Crystal; Method; Remark; Thermochemical onset at 0 K [eV]
gas-phase electron-impact dissociative ionization e + As(O)H2 → AsH2⁺ + O + 2e; CCSD(T)//ωB97X-D3(BJ); not checked against measurements; 12.63
gas-phase EI fragmentation pathway SiH(NCO) + e⁻ → Si(NCO) + H⁺ + 2e⁻; ωB97M-V//ωB97X-D3(BJ); not checked against measurements; 16.59